Calculated properties

Formula & Method & Breaking Pt-C bond distance at the TS [Å] & d$_{TS}$(C-H), forming bond [Å] & ν$_{imag}$ of the transition state (magnitude, slab frozen) [1/cm] & net Bader charge on the adsorbate in the activated complex [e] & ΔE$_{ZPE}$‡ for the forward reaction [eV] \\
\hline
reaction Pt(CH3)3(Cp)* + H* → Pt(CH3)2(Cp)* + CH4* on Si-terminated PtSi(011) (axes b < a < c) & rev-vdW-DF2 & 2.50 & 1.59 & 895 & -0.58 & -0.07 \\